Simulation summary

the reaction CH3C(O)O* → CH3CO* + O* on Ir(111); rev-vdW-DF2 (remark: not checked against measurements); reaction energy (each species adsorbed separately): 0.36 eV
MoSi₂ (space group I4/mmm, no. 139), freestanding 2.96-nm-thick (101)-oriented thin film, 30 atomic layers, both faces Si-terminated and cut 0.99 Å above the next Mo layer, 300 K, current along [010]; RPBE on rescaled r2SCAN geometries (remark: not checked against measurements); ballistic conductance per width: 9.97 G₀/nm; ballistic conductance per cross-sectional area: 0.258 ×10¹⁵ S/m²; ratio to the bulk's ballistic conductance per area: 2.32; ratio to the bulk's conductivity (at the same constant relaxation time): 1.59
amorphous InGaZnO4 (cooled at 270 K/ps), O atom (bonded to 2 Ga and 1 Zn; 3.17 Å from the defect) at interstitial H (charge -1; as H on metal; nearest metals Ga at 1.7 Å, Ga at 1.8 Å, Ga at 2.5 Å, In at 2.8 Å and Ga at 3.2 Å); r2SCAN (remark: such values missed their lab check; a learned potential made the glass; usually not the lowest form at this charge; includes a lasting rearrangement of the glass; the sign means little, as η is near 1); quadrupole coupling C_Q of ¹⁷O: -4.37 MHz; field-gradient asymmetry η: 0.98
hydroxylated monoclinic ZrO₂ (1̄11) facet with 4.5 μ-OH groups per nm², C atom (in C6H18N3O3Zr; bonded to 2 H, N and O) of the adsorbed product of the step O-Zr(NMe2)3* + O3 → O-Zr(NMe2)2(NMeCH2-OOOH)* (earlier: Zr(NMe2)4 binds at O-H and loses NMe2 as HNMe2), coverage 0.75 per nm²; PBEsol ΔSCF on r2SCAN+rVV10 geometries (remark: its lab check passed, but had no case like this; the product may have lower forms); core-level C 1s binding energy (from the vacuum level of the adsorbate-free surface, calibrated to one measured line): 291.68 eV
bare TiN(100) slab, reaction WCl5 → WCl4* + Cl* at a full inhibitor layer of aniline (bound by aniline → C6H6N* + ½ H2; 4.5 per nm²), 1.78 nm² cell; r2SCAN+rVV10; reacting W-Cl distance at the transition state: 3.07 Å; reacting Cl-Ti distance at the transition state: 2.44 Å
bare Cu(111), reaction [C4H4N]* + HfCl4 → Cl* + [C4H4N]HfCl3* at a full inhibitor layer of pyrrole (bound by pyrrole → C4H4N* + ½ H2; 4.0 per nm²), 1.48 nm² cell, gas at 10 Pa; transition-state theory on optB88-vdW//r2SCAN+rVV10 (remark: not checked against measurements; an unconfirmed saddle; with estimated vibrations); Arrhenius activation energy of the reaction from the adsorbed state (250 °C): 0.32 eV; log10 of the rate constant of the reaction from the adsorbed state in s⁻¹ (250 °C): 10.1; log10 of the reverse rate constant in s⁻¹ (250 °C): 2.2; log10 of the reaction probability per collision (250 °C): 0.0
N in place of O at the 180° domain wall on (100) in polar orthorhombic (Pca21) Hf0.5Zr0.5O2, with the tetragonal pattern kept and the polar layers in register, cations ordered in planes that alternate along c, charge -1, defect at (0.25, 0.75, 0.25) of the non-polar parent's cell, 3-fold O site, one defect per 51 Å² of wall; r2SCAN+rVV10 (remark: not checked against measurements; uncorrected for its images' field, which can attract the wall); size of its energy difference between the two domains: 0.040 eV
gas-phase ion-pair formation e⁻ + Rh(hfac)(C2H4)2 → Rh(hfac)(C2H4)⁻ + C2H4⁺ + e⁻, hfac: hexafluoroacetylacetonato; ωB97M-V//ωB97X-D3(BJ) (remark: not checked against measurements); thermochemical threshold energy at 0 K: 10.09 eV
an O vacancy near the interface of Al2O3 on cation-terminated In0.5Ga0.5As(001), 0.1 Å into the In0.5Ga0.5As from interface 1, the upper cation-terminated (001) face of In0.5Ga0.5As against Al2O3, total charge +1, reaction: H in the O vacancy → the vacancy + H on a nearby anion; r2SCAN (remark: one path at one site in one model; only H's modes are counted; not checked against measurements); zero-point correction to the forward barrier (with hydrogen): -0.068 eV; zero-point correction to the forward barrier (with deuterium): -0.048 eV; zero-point correction to the reverse barrier (with hydrogen): -0.190 eV; zero-point correction to the reverse barrier (with deuterium): -0.134 eV; zero-point correction to the reaction energy (with hydrogen): 0.122 eV; zero-point correction to the reaction energy (with deuterium): 0.086 eV
gas-phase dissociative ionization e⁻ + TeH(NMe2) → Te(NMe2) + H⁺ + 2 e⁻; r2SCAN-D4//ωB97X-D3(BJ) (remark: not checked against measurements); thermochemical threshold energy at 0 K: 16.01 eV
gas-phase reaction WF2 → WF + F; a collision-limit estimate on ωB97M(2)//PBE0-D3(BJ) (remark: not checked against measurements; spin-orbit coupling is treated only roughly; a ground state's spin is unsure); log10 of an upper bound on the high-pressure rate constant in s⁻¹ (200 °C): -49.7; log10 of an upper bound on the high-pressure rate constant in s⁻¹ (300 °C): -37.9; log10 of an upper bound on the high-pressure rate constant in s⁻¹ (400 °C): -29.6
otherwise Cl-covered Si(001)-2×1, reaction AlCl3(g) → AlCl2* + Cl* (dissociative adsorption) at the two atoms of one dimer (bare Si and bare Si), 2.36 nm² cell; rev-vdW-DF2//r2SCAN+rVV10 (remark: r2SCAN+rVV10 missed its lab check on barriers); activation barrier (from the adsorbed state): 0.10 eV; transition-state energy (relative to the separated reactants): -1.73 eV; reverse barrier: 0.11 eV
polar orthorhombic ZrO₂ (space group 29) with cation-site Gd at 6.25% and compensating O vacancies on 1.56% of the O sublattice, clamped to the polar phase's (111) plane at +2% biaxial strain, in its own lowest orientation, one quasi-random Zr30Gd2O63 cell; LDA (remark: not checked against measurements); energy relative to the polar Pca21 film: 0.0 meV per formula unit
hydroxylated monoclinic HfO₂ (001) facet with 7.6 μ-OH groups per nm², C atom (in C6H16HfN2; bonded to 2 H, N and C; one of 2 alike) of the adsorbed product of the step O-H* + O-Hf(NEtMe)3* → (O)2Hf(NEtMe)2* + HNEtMe (earlier: Hf(NEtMe)4 binds at O-H and loses NEtMe as HNEtMe), coverage 0.95 per nm²; r2SCAN+rVV10 (remark: the product may have lower forms); bond length C-H: 1.10 Å; bond length C-N: 1.45 Å; bond length C-C: 1.52 Å; height above the adsorbate-free surface's top heavy atom: 3.6 Å
a-SiO₂ slab with 4.1 surface OH per nm², reaction OH* + MeSH → SMe* + H2O (MeSH = methanethiol), 1.45 nm² cell, gas at 10 Pa; transition-state theory on optB88-vdW//r2SCAN+rVV10 (remark: r2SCAN+rVV10 missed its lab check on sticking probabilities; one patch of a glass that a learned potential made; the reference surface relaxed to a lower form; the slab has a lower form); log10 of the reverse rate constant in s⁻¹ (250 °C): 3.8; log10 of the reaction probability per collision (250 °C): -15.2
bare InP(110) surface, reaction CBr4(g) → CBr3* + Br* (dissociative adsorption; CBr3 goes to the P atom and Br to the In atom) at two top atoms that surface each other across a trough (bare In and bare P), 1.47 nm² cell; RPBE//r2SCAN+rVV10 (remark: r2SCAN+rVV10 missed its lab check on barriers; its electronic state is in doubt; other bonds change too); reverse barrier: 1.54 eV
WSi₂ (space group I4/mmm, no. 139), Pd_W at the (110) stacking fault, with a shift of 1/4[1-11]; r2SCAN (remark: not checked against measurements); segregation energy (on the site nearest the fault plane, negative if bound): 0.478 eV; segregation energy (on the lowest site near the fault, negative if bound): -0.293 eV
monoclinic As₂Te₃, Al in an interstitial position (Alᵢ); r2SCAN+rVV10 (remark: this charge state isn't settled); distance from the Al atom to its nearest neighbour, As (charge +3): 2.66 Å; distance from the Al atom to its nearest neighbour, Te (charge +2): 2.69 Å; distance from the Al atom to its nearest neighbour, Te (charge +1): 2.67 Å
wurtzite AlN with Mg on 12.5% of the cation sites and Hf on 12.5% of the cation sites, stress-free, one quasi-random Al36Mg6Hf6N48 cell, single domain; LDA (remark: the same calculation in r2SCAN+rVV10 missed its lab check); piezoelectric constant d33: 19.2 pm/V; piezoelectric constant d31: -6.8 pm/V; piezoelectric constant d15: -2.9 pm/V; piezoelectric constant d33,f of a clamped film (along c): 11.61 pm/V
Ru (space group P6₃/mmc, no. 194), free-standing wire, 1.22 nm across and running along [0001],, 37 atoms per repeat; r2SCAN (remark: magnetic here, unlike the bulk, perhaps spuriously; functionals differ widely on its moments); largest atomic magnetic moment: 1.23 μB; lowest atomic magnetic moment (negative if opposed to the largest): -1.20 μB; net sum of the atomic magnetic moments (per 37-atom cell): 2.34 μB
otherwise unpassivated AlN(101̄0) surface, reaction H* + H* → H2(g) (recombinative desorption) at two top atoms that surface each other across a trough (Al-H and N-H), 1.23 nm² cell; rev-vdW-DF2//r2SCAN+rVV10 (remark: r2SCAN+rVV10 missed its lab check on barriers); activation barrier: 1.07 eV; reverse barrier (from the adsorbed products): 0.02 eV; overall barrier (largest rise from any state to a later one, desorption included): 1.26 eV
clean (110) surface of RuAl, N atom (bonded to 2 C and Si, and to Ru of the surface) of intact adsorbed SiMe3(NMe2), coverage 1.00 per nm²; r2SCAN on r2SCAN+rVV10 geometries; Bader charge of N (ground state): -1.42 e; Bader charge of N (with the core hole, counting its charge): -1.29 e; adsorbate's gain of Bader electrons with the core hole (which overstates the charge transfer): 0.39
gaseous Hf(tBu)(OMe)3⁺, doublet, cation of: (tert-butyl)trimethoxohafnium; ωB97X-D3(BJ); Hf-C distance (center to ligand): 2.422 Å; Hf-O distance (center to ligand): 1.895 Å; smallest C-Hf-O angle: 105 degrees; largest C-Hf-O angle: 106 degrees; O-Hf-O angle: 113 degrees
aqueous conversion of [Cu(C5H7O2)(H2O)] (trigonal planar, singlet, ligand bound by 2 carbonyl O) to [Cu(C5H7O2)(H2O)2] (tetrahedral, singlet, ligand bound by 2 carbonyl O), balanced by liquid water; ligand, in any protonation state: acetylacetonate; ωB97M-V/SMD//B3LYP-D4 with 12 explicit outer waters and a learned potential's vibrations (remark: not checked against measurements; unsure by about 10 kJ/mol); standard Gibbs energy change at 25 °C: 2.0 kJ/mol
splitting of chemisorbed SiCl₃ into adsorbed SiCl₂ and a chlorine adatom on Si-terminated Mo₃Si(110); harmonic transition-state theory on rev-vdW-DF2 (remark: this method missed its lab check on barriers); log10 of the forward rate constant in s⁻¹ (200 °C): 9.5; log10 of the forward rate constant in s⁻¹ (300 °C): 10.1; log10 of the forward rate constant in s⁻¹ (400 °C): 10.6; log10 of the backward rate constant in s⁻¹ (300 °C, per site at unit coverages): 10.7
P-4m2 phase of Si₃Ge with aluminum substituted for 1.56% of its germanium atoms (1.9×10²⁰ dopants per cm³), ordered alloy, periodic array of neutral dopants, at the undoped r2SCAN lattice, no spin-orbit coupling; LAK on r2SCAN geometries (remark: not checked against measurements); shift on doping of the lowest level into which the valence band edge splits: -0.237 eV; spectral weight of the lowest level into which the valence band edge splits: 7 %; shift on doping of the second-lowest level into which the valence band edge splits: 0.047 eV; spectral weight of the second-lowest level into which the valence band edge splits: 92 %
polar orthorhombic ZrO₂ (space group 29) with cation-site Y at 6.25% and compensating O vacancies on 1.56% of the O sublattice, clamped to the polar phase's (111) plane at -2% biaxial strain, in its own lowest orientation, one quasi-random Zr30Y2O63 cell; PBEsol (remark: not checked against measurements); shortest edge of the pseudocubic cell: 5.042 Å; middle edge of the pseudocubic cell: 5.072 Å; longest edge of the pseudocubic cell: 5.216 Å
amorphous indium gallium oxide (2:1 In:Ga) with one O replaced by F, Fermi level at the conduction band minimum, against ½F2 and ½O2; HSE06 (relaxed in HSE06) (remark: a learned potential made the glass; not checked against measurements; some of its traps are shallow in r2SCAN, and may ionise in a larger cell); standard deviation over sites of the formation energy (charge -1): 0.54 eV
a-SiN:H ([H] = 20 at.%, cell composition Si₄₄N₆₂H₂₆), reaction Si-H + CH3OH → Si-OCH3 + H2 of one molecule with one Si-H bond, at one 1.49 Å bond picked for a low product, with the attacked Si bonded to 1 H and 3 N, and the leaving H to 1 Si, at the transition state; r2SCAN+rVV10 (remark: the glass is a bond-switching model); imaginary wavenumber with the rest of the glass held still: 1052 cm-1; distance from the attacked Si to the leaving H: 1.67 Å; distance from the attacked Si to the molecule's O: 1.87 Å; distance from the molecule's O to the transferred H: 1.13 Å; distance from the leaving H to the transferred H: 1.08 Å
Heusler SnNi₂Li; HSE06 (remark: not checked against measurements; the lattice has imaginary phonons at 295 K in one or more functionals; this method has a lower state, which isn't used); product ρλ of resistivity and mean free path (constant mean free path): 7.35 ×10⁻¹⁶ Ω m²
wurtzite-structure AlN with 20.8% of its cation sites occupied by Sc, stress-free, one quasi-random Al38Sc10N48 cell; HSE06 (remark: this method missed its lab check); theoretical band gap (counting any defect levels): 5.0 eV
one Bi atom on free-standing pristine monolayer 1H-MoTe2; HSE06+rVV10 on r2SCAN+rVV10 geometries (remark: the same calculation in r2SCAN+rVV10 missed its lab check); binding energy (at its deepest site, against the free atom, positive if bound): 0.47 eV; energy relative to the free atom (at the transition state for passing through): 2.24 eV